First-principles data

a-InGaZnO4 obtained at a quenching rate of 3 K ps⁻¹, O atom (of a hydroxyl; neighbours In at 2.17 Å (which has 6 O), In at 2.18 Å (6 O), In at 2.37 Å (4 O); H at 0.990 Å; 0.99 Å from the defect) at interstitial H (charge -1; as a hydroxyl; nearest metals Zn at 2.2 Å, In at 2.6 Å, Ga at 2.6 Å, In at 2.7 Å and In at 2.8 Å) by HSE06 ΔSCF on r2SCAN geometries (remark: a learned potential made the glass; metals trap two of the electrons, and in HSE06 such forms are almost never as stable as charge +1; includes a lasting rearrangement of the glass; without the cell's charged background, about 0.2 eV higher per unit of positive charge) -> O 1s core-level binding energy shift relative to the O average in the defect-free film 1.18 eV